Task: estimate the hybrid DFT (HSE06) result for H at an interstitial site adjacent to a Hf vacancy defect (H$_\text{i}$–Vac$_\text{Hf}$) in monoclinic hafnium dioxide in P2$_1$/c (total spin moment of 0 μB in the +1 charge state and 1 μB in the 0 charge state, with a metastable structure in the +1 charge state) (remark: may be a broken-symmetry spin state; the host also self-traps holes; such energies were too low in their lab check).
Answer: Franck-Condon photoionization energy for hole release from charge +1 1.34 eV